Simulation summary

## (010)-oriented Ti3VC2N2 surface [Cm], thickness t = 7.4 Å
HSE results
density of states within about 0.2 eV of the Fermi energy: 0.307 states/eV per atom

## PuOI [P4/nmm], nanosheet, 2L
DFT-LDA results
remark: doubtful
density of states within about 0.2 eV of the Fermi energy: 2.075 states/eV per atom
electron spin polarization in an energy window around E_F: 100 %